First-principles data

Within LDA, the (010) surface of monoclinic Cu2GeS3 (space group Cc) (17.0 Å film) is found to have an electron affinity of 5.01 eV.